Computed values

TiTaAl6 (space group C2/m), +2% biaxial strain in the (001) plane; optB88-vdW; density of states within about 0.2 eV of the Fermi energy 0.300 states/eV per atom
rock-salt CdTe (space group Fm-3m); RPBE; density of states within about 0.2 eV of the Fermi energy 0.422 states/eV per atom; average vF 5.205 10⁵ m/s
SrZrTe6, sheet; GGA-PBE; density of states within about 0.2 eV of the Fermi energy 0.380 states/eV per atom
TiWCB (space group R3m), on the lattice of TiWCN; GGA-PBEsol; density of states within about 0.2 eV of the Fermi energy 0.348 states/eV per atom; average vF 4.736 10⁵ m/s